Computed values

AcGdO₈V₂ [I-4m2] by DFT (r2SCAN) => conduction-band effective mass parallel to the ab plane 1.4 m₀, electron effective mass along the c axis 1.1 m₀
Cr₂FeIr₉ [P4/mmm] by DFT (r2SCAN) => ⟨q_Bader⟩(Cr) 1.15 e, ⟨q_Bader⟩(Fe) 0.90 e, ⟨q_Bader⟩(Ir) -0.36 e